DFT results

Ba1 Cr1 Se2 [P4/nmm] / r²SCAN+rVV10 / maximum spin moment within an atomic sphere 3.42 μ_B